In2AlGaP2As2 (Pm) was studied in GGA-PBEsol, where its density ρ equals 4.673 g/cm³, its mean NN distance equals 2.450 Å, its cell parameter a equals 6.646 Å, its unit-cell edge length b equals 4.055 Å, its length of lattice vector c equals 7.096 Å and its β (conventional cell) equals 90.13 °.

A neutral Cd vacancy (site 3 of 5) in Cd5HgS6 (Cm) (24-atom cell) was studied in GGA-PBEsol (remark: doubtful), where its cell spin magnetic moment equals 0.289 μ_B and its largest single-site spin moment (m_max) equals 0.048 μ_B.